First-principles data

Compound; Space group; Case; Functional; Calculated band gap [eV]
Mo6Co; No. 139; -; PBEsol; 0.00
Mg2LaAu4Zn(10-10) surface; No. 166; 6.5 Å film; PBEsol; 0.00